harmonic transition-state theory on RPBE//rev-vdW-DF2 gives CH3CH(CH3)OH* dissociation to CH3CH(CH3)O* and H* on Rh(111) with 1.9 preadsorbed methylcyclopentadienyl groups per nm² (supercell area of 1.57 nm²) (remark: may be too fast, as any rise to the separated fragments isn't counted; the reactant is unbound in this method, so this means little) a 200 °C forward rate constant, log10(k/s⁻¹) of 5.8, a 300 °C forward rate constant, log10(k/s⁻¹) of 7.0 and a 400 °C forward rate constant, log10(k/s⁻¹) of 7.8.
harmonic transition-state theory on RPBE//rev-vdW-DF2 gives the reaction Ru(acac)3* → Ru(acac)2* + acac* on Al-terminated RuAl(100) precovered with 2.5 CH3 per nm² (1.61 nm² cell, acac: acetylacetonate) (remark: DFT didn't follow the whole path; may be too fast, as any rise to the separated fragments isn't counted) a 200 °C forward rate constant, log10(k/s⁻¹) of 10.2, a 300 °C forward rate constant, log10(k/s⁻¹) of 10.6 and a 400 °C forward rate constant, log10(k/s⁻¹) of 10.9.
harmonic transition-state theory on RPBE//rev-vdW-DF2 gives the reaction AlCpI2* → AlCpI* + I* on Al/Cu-terminated η2-CuAl(001) (axes b < c < a) (remark: an adsorbate's ring lies on the surface, and has nearly left its metal; the barrier may be too low, as DFT didn't follow the whole path) a 200 °C forward rate constant, log10(k/s⁻¹) of 13.0, a 300 °C forward rate constant, log10(k/s⁻¹) of 13.1 and a 400 °C forward rate constant, log10(k/s⁻¹) of 13.1.
r2SCAN+rVV10//rev-vdW-DF2 gives the reaction ZrBr4* → ZrBr3* + Br* on Al-terminated D023-ZrAl3(110) (remark: the same calculation in rev-vdW-DF2 missed its lab check) an intrinsic activation energy of the surface step, from the adsorbed reactant of 0.94 eV and an E_TS − E(gas-phase reactant) of -1.74 eV.
HSE06 predicts that a Si vacancy decorated with 4 H near the a-SiO2/a-InGaZnO4 heterointerface (1.8 Å from interface 1 on the amorphous SiO2 side) (remark: one site in one model; includes a wider rearrangement of the stack; this method missed its lab check) has a defect level (+2/+1) above E_V of a-InGaZnO4 of 0.69 eV.
HSE06-D3(BJ)//r2SCAN+rVV10 predicts that the reaction InCH3(g) → InCH3* (adsorption of a growth species) on clean InAs(111)B-2×2 (1.92 nm² cell) (remark: not checked against measurements; includes a rearrangement of the surface) has an energy change on adsorption ΔE of -1.81 eV.
ωB97X-D3(BJ) gives the gas-phase conversion of Sn(CH3O)Cl to Sn(CH3O)2 via protonolysis by CH3OH with release of HCl a length of the new tin–oxygen bond in the first reaction product of 1.98 Å, a Mayer bond index for the Sn-O bond formed in the first product of 0.87, a Hirshfeld stockholder charge on the first product's tin atom of 0.51 e, a length of the new hydrogen–chlorine bond in the second reaction product of 1.28 Å and a Mayer's bond order for the new hydrogen-chlorine bond in the second-listed product of 0.99.
r2SCAN on HSE06 geometries gives Cl on C's site next to P on Si's site in 4H-SiC in P63mc (4H polytype, charge -1, spin 1/2, on the hexagonal site of C and the quasi-cubic site of Si, about C1 symmetry, nucleus: C with 4 Si at 1.83 to 1.89 Å, 1.83 Å from the atom with the most spin) an atomic spin population (Voronoi partitioning) of 0.032 electrons.
r2SCAN+rVV10//rev-vdW-DF2 gives the reaction SiH2Cl2* → SiH2Cl* + Cl* on Si-terminated NbSi2(10-12) precovered with 9.1 Cl per nm² (supercell area of 1.53 nm²) (remark: the same calculation in rev-vdW-DF2 missed its lab check on clean surfaces' barriers; the layer has a lower arrangement that the search missed; the surface itself rearranges; counts from the reactant's rearranged layer; the top may be too high, as its layer is in a higher form than the reactant's; the search may have missed a lower arrangement of the layer; may include a further rebuilding of the surface; only an estimate, as no saddle converged; it binds differently on the clean surface) a change in apparent activation energy relative to the clean surface, both measured from the gas phase of 2.35 eV.
optB88-vdW on rev-vdW-DF2 geometries gives an ordered monolayer of the carboxylic acid C9H18O2 (R-COOH → RCOO* + ½ H2, R = octyl) on clean (001) surface of tetragonal, β-Mo2N-structured W2N (remark: this kind of calculation missed its lab check) a surface coverage giving the lowest energy per molecule, out of 3.64 and 5.46 of 5.46 molecules/nm².
r2SCAN gives Ti substituted for W at the coincidence interface of tetragonal WSi2(110) and the Si-terminated 3C-SiC(111) surface (0.71 nm² of interface per solute atom, surface cell ratio 4:9, relative rotation 0.2°, residual SiC strain -1.7% / -2.5%) (remark: this method missed its lab check; an idealized interface, with no sites tried inside the SiC) a Rice-Wang ΔW_sep per solute, solute retained on the cleaved WSi2 surface (< 0 embrittling) of -0.26 eV and a change in work of separation per unit area, solute on the WSi2 fracture surface of -0.06 J/m2.
TASK on r2SCAN geometries gives β-Ga2O3 (C2/m) with Ta on 2.5% of the Ga sites (9.5×10²⁰ cm⁻³) (periodic array of neutral dopants, site beside 6 O, at the undoped r2SCAN lattice, site symmetry m, no spin-orbit coupling) (remark: not checked against measurements) a height of the Fermi level above the conduction band bottom for rigid-band doping of the pure crystal to the same free-electron density of 0.971 eV and a Fermi-level DOS of the undoped crystal in the rigid-band approximation (RBA) at the same electron density n of 1.8e+21 per eV per cm³.
binary-encounter-Bethe (BEB) theory on G0W0 levels//ωB97X-D3(BJ) gives gaseous RuH2Cl (name: chlorodihydridoruthenium) (remark: not checked against measurements; a species has a lower, rearranged form) a total ionization cross section at an incident electron energy of 10 eV of 0.208 Å², a total ionization cross section at an incident electron energy of 12 eV of 0.808 Å², a total ionization cross section at an incident electron energy of 15 eV of 2.66 Å², a total ionization cross section at an incident electron energy of 20 eV of 5.36 Å², a total ionization cross section at an incident electron energy of 30 eV of 8.58 Å² and a total ionization cross section at an incident electron energy of 50 eV of 10.8 Å².
PBEsol on r2SCAN+rVV10 geometries gives a hexagonal wurtzite Al0.67Sc0.33N(0001) slab between the Ti-terminated (111) surfaces of two TiN electrodes shorted together (8 cation planes thick, ordered alloy with zigzag chains of the rarer cation, rock-salt TiN strained to fit the film, single domain, with Mg in place of all the outermost cations at its top interface, polarized away from the top interface) (remark: not checked against measurements; the electrode is strained by up to 5.6%) an out-of-plane internal field E_int in the film (positive if parallel to the polarization) of 0.5 MV/cm.
PBEsol on r2SCAN+rVV10 geometries gives (In, Nb) co-doped BaTiO3 perovskite (1 In and 1 Nb on Ti sites per 8 f.u.) (minimum-energy configuration among those sampled, fully optimized, Cm symmetry, a ≤ b ≤ c in pseudocubic notation) (remark: not checked against measurements) a mean Ba Born charge Z* parallel to a of 2.78 e, an average Z*_bb(Ba) of 2.78 e, a mean cc component of the Born effective charge tensor of Ba of 2.84 e, a mean Ti Born charge Z* parallel to a of 6.03 e, an average Z*_bb(Ti) of 6.03 e and a mean cc component of the Born effective charge tensor of Ti of 5.55 e.
r2SCAN gives a Zn atom (bonded to 4 O; 3.82 Å from the defect) at an O vacancy (charge 0; the missing O was bonded to 4 In; nearest metals In at 1.4 Å, In at 2.0 Å, In at 2.4 Å, In at 2.5 Å and Zn at 3.3 Å) in amorphous indium-zinc oxide (1:1 In:Zn) (remark: such values missed their lab check; a learned potential made the glass) a ⁶⁷Zn quadrupole coupling constant (C_Q) of -17.6 MHz and an asymmetry parameter of the nuclear quadrupole interaction of 0.40.
RPBE//rev-vdW-DF2 predicts that CH3CHC* dissociating to CH2CHC* + H* on Al/Cu-terminated θ-CuAl2(101) (remark: not checked against measurements) has a ΔE of reaction with adsorbates at infinite separation of 0.45 eV.
r2SCAN gives a substrate-free layer, 0.35 nm thick, parallel to the (111) plane of purple gold in Fm-3m (slab of 3 atomic layers cleaved to leave Al 0.87 Å above the underlying Au plane on each face) a relaxed interlayer spacing d_1,2 (layers numbered from the top) of 0.567 Å and a relaxed interlayer spacing d_2,3 (layers numbered from the top) of 0.567 Å.
PW6B95-D3(BJ)//ωB97X-D3(BJ) gives the association complex formed by TiH3Br and AlH3 in the gas phase before they exchange ligands to yield TiH4 and AlH2Br (total electron spin 0) (remark: not checked against measurements) an enthalpy at 298 K with respect to the infinitely separated reactants of -194.4 kJ/mol.
optB88-vdW//rev-vdW-DF2 gives the reaction ZrCp2Cl2* → ZrCp2Cl* + Cl* on Si-terminated ZrSi2(021) (axes c < a < b) (remark: this method puts whole depositions too far uphill) a ΔE of reaction with adsorbates at infinite separation of -0.28 eV.
HSE06 predicts that substitutional C on the O site near the amorphous Al2O3/bixbyite In2O3(001) interface (in bixbyite In2O3, 6.2 Å from interface 1) (remark: one site in one model; a metastable level; includes a wider rearrangement of the stack; this method missed its lab check) has a +3/+2 ionization level above the VBM of bixbyite In2O3 of 2.28 eV.
rev-vdW-DF2 gives the band of the Si-O stretch of O bonded to Hf and Si (mixed with the bend of OH bonded to Si; motion of the slab's own bonds; the lower in wavenumber of 2 such; 2 modes per cell) at the reacting site after the step O-H* + O-Hf(NEtMe)3* → (O)2Hf(NEtMe)2* + HNEtMe (earlier: Hf(NEtMe)4 binds at O-H and loses NEtMe as HNEtMe) on amorphous SiO2 with 4.1 OH per nm² (1.5 nm² cell) (remark: such values missed their lab check in r2SCAN+rVV10; one small patch, and a learned potential made the glass; the product may have lower forms) an intensity-weighted mean harmonic frequency of 939 cm^-1.
LDA + Kubo-Greenwood on PBEsol geometries gives randomly distributed F interstitials in niobium metal in Im-3m (concentration of 6.0 per 100 host sites, no thermal vibrations, isotropic average) (remark: not checked against measurements) a residual electrical resistivity of 33.2 μΩ·cm and a residual electrical resistivity normalized by defect concentration of 5.5 μΩ cm per % of sites.
r2SCAN on r2SCAN+rVV10 geometries gives the reaction Si-O + HBr → Si-Br + H-O of one molecule with one Si-O bond in non-crystalline Si4O5N2 (for one 1.62 Å Si–O bond selected for low transition-state energy, attacked Si coordinated by 2 O and 2 N, leaving O by 2 Si, Si–O–Si angle 132°) (remark: barely checked against measurements; a learned potential made the glass; probably about 0.2 eV too low, to judge by coupled cluster on molecules; the attacked bond doesn't fully break) an energy of the transition state with respect to the separated reactants (free molecule and glass) of 0.87 eV and an energy barrier relative to the most stable pre-reaction complex at the bond of 0.94 eV.